r²SCAN with HSE06's shift predicts that silicon aluminum oxynitride glass (Al/(Si+Al) = 0.39, N/(N+O) = 0.17) (remark: a learned potential made the glass) has a calculated Tauc gap of 5.65 eV and an optical constant n at 633 nm of 1.630.

r2SCAN predicts that amorphous In44Zn30Hf20Sn6 oxide (remark: a learned potential made the glass) has a static dielectric constant ε0 of 15.5.

r²SCAN with HSE06's shift predicts that amorphous Al63La30Ti7 oxide (remark: a learned potential made the glass) has a calculated Tauc gap of 4.78 eV and an optical constant n at 633 nm of 1.842.

r2SCAN predicts that amorphous Ge20As19Se37S24 (remark: a learned potential made the glass) has a static dielectric constant ε0 of 8.08.

r2SCAN gives Ga0.29Ge0.13Se0.58 glass (remark: a learned potential made the glass) a static dielectric constant ε0 of 12.0.

r²SCAN+rVV10 predicts that Si0.58Al0.32P0.1O1.89 glass (remark: a learned potential made the glass) has a dens. of 2.436 g/cm³, a Young's modulus E of 79.9 GPa, a mean coordination of the cations of 4.05, an average bond length of 1.655 Å and an energy of formation of -2.95 eV atom⁻¹.

r2SCAN predicts that Ge0.37Te0.29Se0.28S0.06 glass (remark: a learned potential made the glass) has a static dielectric constant ε0 of 14.5.

r²SCAN with HSE06's shift gives amorphous Zn14Hf6Si5Te75 oxide (remark: a learned potential made the glass) a calculated Tauc gap of 3.83 eV and an optical constant n at 633 nm of 2.101.

r2SCAN predicts that hafnium aluminum barium oxynitride glass (Al/(Hf+Al+Ba) = 0.26, Ba/(Hf+Al+Ba) = 0.17, N/(N+O) = 0.29) (remark: a learned potential made the glass) has a static dielectric constant ε0 of 15.9.

r²SCAN with HSE06's shift gives amorphous In76Sn24 oxide (remark: a learned potential made the glass) an optical constant n at 633 nm of 2.139.

r²SCAN with HSE06's shift predicts that amorphous As8Se92 (remark: a learned potential made the glass) has an optical constant n at 1550 nm of 2.651.

r2SCAN gives amorphous Ge26As20Sb16Te38 (remark: a learned potential made the glass) a static dielectric constant ε0 of 29.6.

r²SCAN with HSE06's shift predicts that amorphous Zr53Ta47 oxide (remark: a learned potential made the glass) has a calculated Tauc gap of 4.88 eV and an optical constant n at 633 nm of 2.168.

r²SCAN with HSE06's shift predicts that amorphous Ge28Sb9Te63 (remark: a learned potential made the glass) has an optical constant n at 1550 nm of 4.838.

r²SCAN+rVV10 gives amorphous Si80Al20 oxynitride with 60% N (remark: a learned potential made the glass) a dens. of 2.895 g/cm³, a Young's modulus E of 186 GPa, a mean coordination of the cations of 4.04, an average bond length of 1.733 Å and an energy of formation of -1.78 eV atom⁻¹.

r²SCAN+rVV10 gives Zn0.52In0.28Mg0.2O1.14 glass (remark: a learned potential made the glass) a dens. of 5.581 g/cm³, a Young's modulus E of 103 GPa, a mean coordination of the cations of 4.57, an average bond length of 2.044 Å and an energy of formation of -1.85 eV atom⁻¹.